Calculated properties

[r2SCAN+rVV10] triclinic C12H16MoO6S4 (space group #2): formation energy = -0.32 eV/atom
[r2SCAN meta-GGA] FeNi14Al (space group Amm2): formation energy = -0.07 eV/atom
[r2SCAN meta-GGA] orthorhombic CuNa2O2 (space group #71): formation energy = -1.22 eV/atom
[r2SCAN+U] orthorhombic Mg2CrO5B (space group #55): formation energy = -2.84 eV/atom
[r2SCAN meta-GGA] tetragonal Pd4Mg3Y (space group #123): formation energy = -0.74 eV/atom
[r2SCAN+rVV10] orthorhombic La3SbTe2 (space group #71): formation energy = -1.77 eV/atom
[r2SCAN meta-GGA] tetragonal Zn4RhNi2 (space group #139): formation energy = -0.27 eV/atom
[r2SCAN+U] tetragonal InFeLiF6 (space group #102): formation energy = -2.81 eV/atom
[r2SCAN meta-GGA] orthorhombic NaAs (space group #19): formation energy = -0.51 eV/atom [experiment: formation enthalpy -0.499 eV/atom (single crystal, 298.15 K)]
[r2SCAN meta-GGA] monoclinic Al2Ni4Y2La (space group #12): formation energy = -0.52 eV/atom
[r2SCAN meta-GGA] orthorhombic RhPtLiO4 (space group #74): formation energy = -1.14 eV/atom
[r2SCAN meta-GGA] orthorhombic Zn6Hf5Mg (space group #71): formation energy = -0.20 eV/atom
[r2SCAN+rVV10] C15H15N5O4 (space group P-1): formation energy = -0.06 eV/atom
[r2SCAN meta-GGA] NpCr2Si2 (space group I4/mmm): formation energy = -0.41 eV/atom
[r2SCAN meta-GGA] tetragonal Ag2PdF (space group #123): formation energy = -0.59 eV/atom
[r2SCAN+rVV10] triclinic C5H7N3OS2 (space group #2): formation energy = -0.14 eV/atom